When Pr(NH2SO3)3·2H2O (space group P-1) is calculated with hybrid DFT (HSE06) (remark: 4f levels left out), the calculated monolayer band gap is 6.84 eV.